DFT-r2SCAN run on TiGeSi in C2/c, (100) surface, 4.2 Å film finished: surface energy γ = 1.37 J m⁻²
WC run on tetragonal Ag3Li (100) in I4/mmm, No. 139, film thickness 6.0 Å (remark: doubtful: it includes the strain energy of another functional's geometry) finished: surface energy γ = 0.99 J m⁻²
PET-OMat-S (machine-learned potential) run on tetragonal AgHf2 (100) in I4/mmm, No. 139, film thickness 4.8 Å finished: surface energy γ = 1.78 J m⁻²
PET-OMat-S (machine-learned potential) run on trigonal Si2CGe (11-20) in P3m1, No. 156, film thickness 8.5 Å finished: surface energy γ = 0.28 J m⁻²
PBE+D3(BJ) run on wurtzite GaP (10-10) in P63mc, No. 186, film thickness 10.1 Å (remark: doubtful: it includes the strain energy of another functional's geometry) finished: surface energy γ = 0.89 J m⁻²; vs lab value: GaP (F-43m): surface energy 1.5 J/m² (single crystal, (110) face, indentation bend fracture)
rev-vdW-DF2 run on rhombohedral InAuSeTe (11-20) in R3m, No. 160, film thickness 4.5 Å (remark: doubtful: it includes the strain energy of another functional's geometry) finished: surface energy γ = 0.19 J m⁻²
DFT-PBE run on orthorhombic TiZrN2 (100) in Pmmn, No. 59, film thickness 4.6 Å finished: surface energy γ = 2.34 J m⁻²
DFT-PBE run on clinopyroxene MgGeO3 (001), film thickness 10.2 Å (remark: doubtful: it includes the strain energy of another functional's geometry) finished: surface energy γ = 1.02 J m⁻²